Computed values

InBr (space group Cmcm), on the r2SCAN+rVV10 structure by HSE06 (remark: on the structure from r²SCAN+rVV10, of the electrons alone, at long wavelengths) -> n 2.67, birefringence 0.338